{"compound": "Ti6SiAs", "space_group": "Pm-3, cubic", "method": "r²SCAN", "average DOS within approximately ±0.2 eV of the Fermi level [states/eV per atom]": 1.383}
{"compound": "molybdenum zirconium carbide (MoZr2C3)", "space_group": "P3m1, trigonal", "method": "HSE", "average DOS within approximately ±0.2 eV of the Fermi level [states/eV per atom]": 0.443, "polycrystalline shear modulus in the Voigt-Reuss-Hill approximation [GPa]": 47.68, "Young's modulus E in the Hill approximation [GPa]": 131.7, "c11 [GPa]": 262.8, "c12 [GPa]": 152.6, "c13 [GPa]": 131.9}